formula  symmetry  system  method  change in volume [%]
Ca4SnTe5  No. 139  at 3 GPa  r²SCAN  -6.235